compound  space group  system  functional  result
Na6SiWO8  P2  under biaxial strain of +1% in the (100) plane  GGA-PBEsol  maximum distance from W to its first-shell neighbors 1.879 angstrom; ε⊥ (normal to the (100) plane) -0.509 %
W3MoGeSi7  Cm  under biaxial strain of +2.4% in the (001) plane  r²SCAN  maximum distance from W to its first-shell neighbors 2.710 angstrom; ε⊥ (normal to the (001) plane) -0.838 %